Q: What does rigid-ion Morse (force field) give for SiGeO4 (space group P1)?
A: The mixing energy relative to SiO2 and GeO2 in the P1 structure is 5.619 meV atom⁻¹.